Computed values

formula, symmetry, case, functional, remark, principal ⁷³Ge hyperfine value (smallest in size) [MHz], principal ⁷³Ge hyperfine value (middle in size) [MHz], principal ⁷³Ge hyperfine value (largest in size) [MHz]
zinc-blende Si₀.₅Ge₀.₅, "F4̄3m, no. 216", "silicon vacancy (V_{Si}), an ordered alloy, charge -3, spin 1/2, about C2v symmetry, nucleus: Ge with 4 Si at 2.40 to 2.41 Å, 4.16 Å from the atom with the most spin, mean of 4 alike", DFT-HSE06, the isotropic part lacks core polarization, -5.28, -5.44, -8.40